dititanium nitride (P4$_2$/mnm), vanadium diffusion via vacancies, on the Ti sublattice, in a pair with one Ti vacancy by optB86b-vdW on r2SCAN geometries (remark: not checked against measurements) -> E$_b$(solute–vacancy), with E$_b$ > 0 for attraction 0.13 eV
zircon (ZrSiO$_4$), lanthanum dopant on a zirconium site ($\mathrm{La_{Zr}}$), charge 0, spin 1/2, about C1 symmetry, nucleus: O with 1 Si at 1.66 Å and 2 Zr at 2.21 to 2.30 Å, 2.27 Å from the atom with the most spin by HSE (remark: the defect's images may have set the spin's place) -> smallest-magnitude principal value of the ¹⁷O hyperfine tensor 2.91 MHz, ¹⁷O HFC principal value A$_{ii}$ (second largest in magnitude) 4.39 MHz, ¹⁷O A-tensor eigenvalue of largest magnitude -166 MHz, core-polarisation term of the isotropic ¹⁷O HFCC 47.8 MHz
V_As near the interface of Al$_2$O$_3$ with cation-terminated In$_{0.5}$Ga$_{0.5}$As(001), site 2.0 Å inside In$_{0.5}$Ga$_{0.5}$As from interface 1, where the upper (001) face of In$_{0.5}$Ga$_{0.5}$As, terminated by cations, meets Al$_2$O$_3$, with 2 Ga and 2 In nearest neighbours by TASK (remark: one site in one model; one charge is only metastable; includes a wider rearrangement of the stack; the same calculation in HSE06 missed its lab check) -> ε(+3/+1) − E$_{VBM}$, In$_{0.5}$Ga$_{0.5}$As -0.74 eV, ε(+2/+1) − E$_{VBM}$, In$_{0.5}$Ga$_{0.5}$As -1.32 eV, ε(-1/-2) − E$_{VBM}$, In$_{0.5}$Ga$_{0.5}$As 1.99 eV
amorphous SiO$_2$ at a free-OH density of 1.4 nm⁻², reaction Si* + 4 CH3COOH(g) → Si vacancy holding 4 H + Si(CH3COO)4(g) at a top Si atom (originally bonded to 4 O), in-plane supercell area: 1.45 nm2 by rev-vdW-DF2//r2SCAN+rVV10 (remark: r2SCAN+rVV10 missed its lab check on which materials etch; a state may be metastable; another Si also takes a fifth neighbour, which the equation doesn't show; one patch of a glass that a learned potential made; the site is in a strained three-membered ring; the surface is metastable, as it has a lower form) -> overall reaction energy, normalized per atom removed -1.51 eV
magnesium monoxide, carbon dopant on an oxygen site ($\mathrm{C_{O}}$), total magnetic moment 2 μB for q = +2 and 3 μB for q = +1 by HISS (remark: one charge is never the lowest (negative U)) -> configuration-coordinate difference ΔQ between the q = +2 and q = +1 equilibrium geometries 5.47 amu^½ Å, maximum ionic displacement between the +2 and +1 charge states 0.98 Å
a-InGaZnO$_4$ cooled at a rate of 3 × 10¹² K/s, O atom (bonded to 1 In and 2 Ga; 2.95 Å from the defect) at an O vacancy holding one H (charge +1; as H on metal; the missing O was bonded to 1 In, 1 Ga and 1 Zn; nearest metals Ga at 1.9 Å, Zn at 1.9 Å, In at 2.2 Å, Ga at 3.5 Å and Ga at 3.5 Å) by LAK on r2SCAN geometries (remark: such values missed their lab check; a learned potential made the glass) -> NQCC C_Q for ¹⁷O 5.35 MHz
rhenium (P6$_3$/mmc), sheared along [$\bar{1}$2$\bar{1}$0] on (10$\bar{1}$0), cell otherwise free to relax by RPBE (remark: in r2SCAN the structure is unstable, or nearly so, even before it's strained) -> τ$_{true}$ at shear strain γ = 19.2% 14.3 GPa, τ$_{true}$ at shear strain γ = 21% 13.9 GPa
F/Si(100)-(2×1) (1 ML, one F per dimer atom), C atom (in C2H6N; bonded to 3 H and N; one of 2 alike) of reacted Ta(NMe2)5 (split into C8H24FN4Ta (with F from the slab, with no bond to the surface) and C2H6N (on Si)), adsorption density 0.85 nm⁻² by r2SCAN ΔSCF on r2SCAN+rVV10 geometries (remark: its lab check passed, but had no case like this; other products may be lower) -> C 1s binding energy (referenced to the vacuum level of the adsorbate-free surface, calibrated to one measured line) 291.18 eV